Calculated properties

Within PBEsol+D3, a (100)-oriented ordered Cd0.4Hg0.6Te surface (Imm2) (9.2 Å film) is found to have an EA of 4.0 eV.
Within r²SCAN+SOC, Cs2Tl3Cl5 (C2/m) (remark: doubtful: it includes the strain energy of another functional's geometry) is found to have an E_form of -1.5 eV per atom.